When holes in LuBi3O6 (space group R-3) is calculated with r2SCAN+SOC, the Seebeck coefficient S at T = 600 K and doping concentration 1e+18 cm⁻³ is 738 uV/K, the Seebeck coefficient S at T = 600 K and doping concentration 1e+19 cm⁻³ is 540 uV/K, the Seebeck coefficient S at T = 600 K and doping concentration 1e+20 cm⁻³ is 342 uV/K and the Seebeck coefficient S at T = 600 K and doping concentration 1e+21 cm⁻³ is 147 uV/K.

We ran r2SCAN+SOC on electrons in Cs2UO4 (space group I4/mmm) (remark: The undoped crystal's own electrons and holes change the coefficient by 10 μV/K or more up to 10¹⁸ per cm³ at 900 K, and the second set's often at heavier doping and lower temperature too. Those values hang on the gap, and on giving electrons and holes the same relaxation time. r2SCAN usually makes a gap too narrow. HSE06 gives these bands a gap of 3.00 eV; The electrons are so heavy that they may hop rather than move in bands, which the calculation assumes) and found that its Seebeck coefficient S at T = 600 K and doping concentration 1e+18 cm⁻³ is -822 uV/K, its Seebeck coefficient S at T = 600 K and doping concentration 1e+19 cm⁻³ is -624 uV/K, its Seebeck coefficient S at T = 600 K and doping concentration 1e+20 cm⁻³ is -426 uV/K and its Seebeck coefficient S at T = 600 K and doping concentration 1e+21 cm⁻³ is -234 uV/K.

When electrons in HgCdO2 (space group R-3m) is calculated with r2SCAN+SOC (remark: The undoped crystal's own electrons and holes change the coefficient by 10 μV/K or more up to 10¹⁸ per cm³ at 900 K, and the second set's often at heavier doping and lower temperature too. Those values hang on the gap, and on giving electrons and holes the same relaxation time. r2SCAN usually makes a gap too narrow. HSE06 gives these bands a gap of 1.96 eV), the Seebeck coefficient S at T = 600 K and doping concentration 1e+18 cm⁻³ is -454 uV/K, the Seebeck coefficient S at T = 600 K and doping concentration 1e+19 cm⁻³ is -261 uV/K and the Seebeck coefficient S at T = 600 K and doping concentration 1e+20 cm⁻³ is -99 uV/K.

When p-type conduction in hexagonal NaBaBi (space group P-62m) is calculated with HSE06+SOC, the Seebeck coefficient S at T = 600 K and doping concentration 1e+18 cm⁻³ is 466 uV/K, the Seebeck coefficient S at T = 600 K and doping concentration 1e+19 cm⁻³ is 304 uV/K, the Seebeck coefficient S at T = 600 K and doping concentration 1e+20 cm⁻³ is 157 uV/K and the Seebeck coefficient S at T = 600 K and doping concentration 1e+21 cm⁻³ is 62 uV/K.

When p-type conduction in orthorhombic CuPtAsS2 (space group Cmc21) is calculated with r2SCAN+SOC (remark: The undoped crystal's own electrons and holes change the coefficient by 10 μV/K or more up to 10²⁰ per cm³ at 300 K, up to 10²⁰ at 600 K and up to 10²¹ at 900 K, and the second set's often at heavier doping and lower temperature too. Those values, of which some even have their sign reversed, hang on the overlap, and on giving electrons and holes the same relaxation time. r2SCAN can close a real gap. HSE06 gives these bands a gap of 0.43 eV), the Seebeck coefficient S at T = 600 K and doping concentration 1e+18 cm⁻³ is -40 uV/K, the Seebeck coefficient S at T = 600 K and doping concentration 1e+19 cm⁻³ is -35 uV/K, the Seebeck coefficient S at T = 600 K and doping concentration 1e+20 cm⁻³ is 22 uV/K and the Seebeck coefficient S at T = 600 K and doping concentration 1e+21 cm⁻³ is 75 uV/K.

When p-type conduction in monoclinic BaIn2O4 (space group P21/m) is calculated with HSE06+SOC, the Seebeck coefficient S at T = 600 K and doping concentration 1e+19 cm⁻³ is 629 uV/K, the Seebeck coefficient S at T = 600 K and doping concentration 1e+20 cm⁻³ is 431 uV/K and the Seebeck coefficient S at T = 600 K and doping concentration 1e+21 cm⁻³ is 238 uV/K.

We ran r2SCAN+SOC on p-type conduction in tetragonal Sr2CuGaO3S (space group P4/nmm) (remark: The undoped crystal's own electrons and holes change the coefficient by 10 μV/K or more up to 10¹⁸ per cm³ at 900 K, and the second set's often at heavier doping and lower temperature too. Those values hang on the gap, and on giving electrons and holes the same relaxation time. r2SCAN usually makes a gap too narrow. HSE06 gives these bands a gap of 2.05 eV) and found that its Seebeck coefficient S at T = 600 K and doping concentration 1e+18 cm⁻³ is 666 uV/K, its Seebeck coefficient S at T = 600 K and doping concentration 1e+19 cm⁻³ is 468 uV/K, its Seebeck coefficient S at T = 600 K and doping concentration 1e+20 cm⁻³ is 270 uV/K and its Seebeck coefficient S at T = 600 K and doping concentration 1e+21 cm⁻³ is 81 uV/K.

We ran HSE06+SOC on holes in Ba5TeSe4 (space group Immm) and found that its Seebeck coefficient S at T = 600 K and doping concentration 1e+18 cm⁻³ is 619 uV/K, its Seebeck coefficient S at T = 600 K and doping concentration 1e+19 cm⁻³ is 423 uV/K, its Seebeck coefficient S at T = 600 K and doping concentration 1e+20 cm⁻³ is 239 uV/K and its Seebeck coefficient S at T = 600 K and doping concentration 1e+21 cm⁻³ is 93 uV/K.

We ran r2SCAN+SOC on p-type conduction in monoclinic ZnMoO4 (space group C2/c) and found that its Seebeck coefficient S at T = 600 K and doping concentration 1e+18 cm⁻³ is 772 uV/K, its Seebeck coefficient S at T = 600 K and doping concentration 1e+19 cm⁻³ is 574 uV/K, its Seebeck coefficient S at T = 600 K and doping concentration 1e+20 cm⁻³ is 377 uV/K and its Seebeck coefficient S at T = 600 K and doping concentration 1e+21 cm⁻³ is 197 uV/K.

We ran HSE06+SOC on free carriers (electrons) in orthorhombic InCl (space group Cmcm) and found that its Seebeck coefficient S at T = 600 K and doping concentration 1e+18 cm⁻³ is -560 uV/K, its Seebeck coefficient S at T = 600 K and doping concentration 1e+19 cm⁻³ is -363 uV/K, its Seebeck coefficient S at T = 600 K and doping concentration 1e+20 cm⁻³ is -178 uV/K and its Seebeck coefficient S at T = 600 K and doping concentration 1e+21 cm⁻³ is -56 uV/K.

When p-type conduction in double perovskite Ba2ZnWO6 is calculated with r2SCAN+SOC, the Seebeck coefficient S at T = 600 K and doping concentration 1e+18 cm⁻³ is 810 uV/K, the Seebeck coefficient S at T = 600 K and doping concentration 1e+19 cm⁻³ is 611 uV/K, the Seebeck coefficient S at T = 600 K and doping concentration 1e+20 cm⁻³ is 413 uV/K and the Seebeck coefficient S at T = 600 K and doping concentration 1e+21 cm⁻³ is 220 uV/K.

When electrons in Cu2ZnSiTe2S2 (space group C2) is calculated with r2SCAN+SOC, the Seebeck coefficient S at T = 600 K and doping concentration 1e+18 cm⁻³ is -474 uV/K, the Seebeck coefficient S at T = 600 K and doping concentration 1e+19 cm⁻³ is -289 uV/K, the Seebeck coefficient S at T = 600 K and doping concentration 1e+20 cm⁻³ is -144 uV/K and the Seebeck coefficient S at T = 600 K and doping concentration 1e+21 cm⁻³ is -65 uV/K.